First-principles data

Formula; Space group; Theory; Remark; Density of states within about 0.2 eV of the Fermi level [states/eV per atom]
Sn4Au2Ag; No. 166; HSE06; doubtful; 0.360